Calculated properties

With evGW0@r2SCAN, we obtain for triclinic YCuW2O8 (P-1, no. 2) a calculated bandgap energy of 2.9 eV.
Calculations on tetragonal zirconium germanate (I4_1/a, no. 88) ((001) plane strained biaxially by -1.5%, remaining dimensions unchanged) with TM yield a calculated bandgap energy of 4.3 eV.
Calculations on monoclinic Ni3Au2CuSn2 (Pm, no. 6) (ε_[100] = +2.4%, uniaxial) with HSE yield a calculated bandgap energy of 0.0 eV.
With DFT-LDA, we obtain for monoclinic VHf2SSe5 (Cm, no. 8) a calculated bandgap energy of 0.0 eV.
Calculations on WTiCo8Al2 (P3m1) with HSE yield a calculated bandgap energy of 0.0 eV.
With HSE, we obtain for triclinic Li2SnI4 (P-1, no. 2) (C2/m-ordered) a calculated bandgap energy of 2.5 eV.
With revTPSS, we obtain for rhombohedral CaZrNi2Sb2 (R3m, no. 160) (remark: doubtful: the gap is so narrow that the bands may be crossed or inverted) a calculated bandgap energy of 0.1 eV.
With r2SCANh, we obtain for PbBeZn2Se4 (P3m1) a calculated bandgap energy of 1.1 eV.
With PBEsol+DMFT, we obtain for tetragonal TaMn2Ga (P4/mmm, no. 123) ((001) plane strained biaxially by +3.6%, remaining dimensions unchanged) a calculated bandgap energy of 0.0 eV.
Calculations on monoclinic TlInP2S6 (P2_1, no. 4) with M05 yield a calculated bandgap energy of 3.5 eV.
With DD-r2SCANH, we obtain for C14H12N2S4 (P-1) (at 2 GPa) a calculated bandgap energy of 2.1 eV.
With HSE, we obtain for Al7NSb6 (I-4m2) a calculated bandgap energy of 0.8 eV.
With DD-PBE0, we obtain for BaNiO3 (P63mc) (+2% biaxial strain in the (10-10) plane, other dimensions held) a calculated bandgap energy of 3.0 eV.
Calculations on monoclinic Ca2Si3O8 (C2/m, no. 12) (ε_biax = +1% in the (001) plane) with HSE yield a calculated bandgap energy of 6.2 eV.
Calculations on Cs2KRbTe6 (Cm) with r²SCAN yield a calculated bandgap energy of 0.8 eV.
Calculations on rhombohedral Fe6IrSi (R-3m, no. 166) with HSE yield a calculated bandgap energy of 0.0 eV.
With HSE, we obtain for monoclinic PbCd2SnSe4 (C2, no. 5) a calculated bandgap energy of 0.4 eV.
Calculations on monoclinic C6H8N2O2 (P2_1/c, no. 14) (at p = 2 GPa) with HSE06+D3(BJ) yield a calculated bandgap energy of 3.1 eV.
Calculations on TiNb5NiPt (Pmm2) (+1.5% biaxial strain in the (100) plane, other dimensions held) with HISS+SOC yield a calculated bandgap energy of 0.0 eV.
Calculations on tetragonal Al4SnSiTe2 (I-4, no. 82) ((001) plane strained biaxially by +2%, remaining dimensions unchanged) with SOGGA11-X yield a calculated bandgap energy of 3.1 eV.
Calculations on triclinic C14H12F12I2N2 (P-1, no. 2) (at p = 4 GPa) with HISS yield a calculated bandgap energy of 5.6 eV.
With LAK, we obtain for cubic CsRbV2N4 (F-43m, no. 216) ((001) plane strained biaxially by -3.6%, remaining dimensions unchanged) a calculated bandgap energy of 1.1 eV.
With HSE06+D3, we obtain for orthorhombic SeO2Cl2 (Fdd2, no. 43) (at p = 8 GPa) a calculated bandgap energy of 4.1 eV.
Calculations on trigonal AlBN2 (P3m1, no. 156) with DD-PBE0 yield a calculated bandgap energy of 5.8 eV.